First-principles data

Compound & Space group & Method & Result \\
\hline
Ca3Pd4Sn4 & No. 217 & r²SCAN & magnitude of CQ(Pd) 29.1 MHz; position of the highest-frequency peak in the palladium NQR spectrum 8.73 MHz; tin electric field gradient (Vzz) -17.8 ×10²¹ V/m²; electric field gradient asymmetry η at the tin nucleus 0.00 \\
NiTa4S8 & No. 194 & r²SCAN & bare plasma frequency ωpl 1.33 eV; vF,rms 2.11 ×10⁵ m/s; resistivity–mean free path product (ρλ) 61.8 ×10⁻¹⁶ Ω m²; minimum plasma energy ħω_p 0.81 eV; maximum plasma energy ħω_p 1.53 eV; ρλ along the most favorable axis 47.7 ×10⁻¹⁶ Ω m² \\
Ba2Pd2Pt & No. 71 & r²SCAN & magnitude of CQ(Pd) 224 MHz; position of the highest-frequency peak in the palladium NQR spectrum 65.6 MHz \\
Y6NiRh5 & No. 65 & r²SCAN & mean Bader charge on yttrium atoms 1.59 e; mean Bader charge on nickel atoms -1.25 e; mean Bader charge on rhodium atoms -1.66 e \\
YPuI6 & No. 5 & HSE06 & calculated band gap 2.69 eV \\
TbNi4Cd & No. 216 & r²SCAN & electron occupation of the 5d subshell per terbium atom 2.8; band center ε_5d − EF of occupied Tb states -2.65 eV; electron occupation of the 3d subshell per nickel atom 8.9; band center ε_3d − EF of occupied Ni states -1.71 eV; electron occupation of the 4d subshell per cadmium atom 9.9; band center ε_4d − EF of occupied Cd states -9.13 eV \\
Mn3Ni & No. 225 & r²SCAN & volume dependence of the magnetic moment, ∂ln m/∂ln V 0.58; bulk modulus under hydrostatic loading 110 GPa \\
Mn3RhAl4 & P2/m & r²SCAN & maximum sphere-projected spin moment 3.11 μB \\